DFT results

[B3LYP-D4/C-PCM] third transition state in the aqueous cleavage of the Si-Sb bond of SiH2(OH)-SbH2 (a cluster model of antimony-doped silicon) by acid hydrolysis with H3O⁺, 3 further explicit waters, etchant at 1 mol/L, associative path; at this point: Si-Sb breaks and H transfer: Si–Sb distance to the leaving group = 2.898 Å, imag. freq. (abs. value) = 153 1/cm